[r2SCAN meta-GGA] YAu2Al (space group P63/mmc): Vzz(Au) = 4.11 ×10²¹ V/m², asymmetry parameter of the electric field gradient at Au = 0.00, magnitude of e²qQ/h at the Au site = 54.4 MHz, highest ν_NQR(Au) = 27.2 MHz
[r2SCAN meta-GGA] Hf3Ir2PdAl3 (space group P-62m): Vzz(Hf) = 18.7 ×10²¹ V/m², magnitude of e²qQ/h at the Hf site = 1524 MHz, highest ν_NQR(Hf) = 327 MHz, Vzz(Ir) = 45.5 ×10²¹ V/m², asymmetry parameter of the electric field gradient at Ir = 0.00
[r2SCAN meta-GGA] IrO6TeZn (space group No. 163): Ir-site μ_spin magnitude (incl. SOC) = 0.22 μB
[HSE06 hybrid DFT] hexagonal N3U2: computed band gap Eg = 0.79 eV
[r2SCAN meta-GGA] MoPdPt (space group No. 62): asymmetry parameter of the electric field gradient at Mo = 0.02
[r²SCAN with HSE06 band edges] Nb on InGaP2(110) (remark: this method failed a lab check: a barrier's change between two contacts on one III–V crystal; this method failed a lab check: a barrier's change between two nitrides or other such compounds on Si or Ge): electron injection barrier = 0.86 eV, hole injection barrier = 0.88 eV
[r²SCAN + SOC] FeGaIr2 (space group No. 139): m_orb(Ir) for M ∥ c = 0.064 μB, m_orb(Fe) for M ∥ c = 0.065 μB, μ_orb of Ir (spins ∥ [110]) = 0.075 μB, μ_orb of Fe (spins ∥ [110]) = 0.078 μB
[r2SCAN meta-GGA] LiTa6O15 (space group Pmc21): computed band gap Eg = 1.49 eV
[r²SCAN + SOC] YCoBC (space group P4/nmm): m_orb(Y) for M ∥ c = 0.000 μB, m_orb(Co) for M ∥ c = 0.058 μB, mL(Y) with spins along the a direction = -0.003 μB
[r²SCAN+rVV10] Mo(110)/Cu2O(110): interfacial dipole = 0.78 eV
[r²SCAN with HSE06 band edges] Ba2N3V (space group No. 64), tungsten dopant on a vanadium site, in the growth environment that most promotes this defect (remark: further charges may be stable): E_form (EF at midgap) = -0.70 eV
[r²SCAN+rVV10] γ-LiAlO2-structured LiAlO2(100)–Na(110) interface (remark: this method failed a lab check: a work of adhesion's change between two substrates): ideal work of separation (W_sep) = 0.35 J/m2, adhesion work (no more than twice the surface energy of the metal) = 0.35 J/m2, wetting angle = 72 °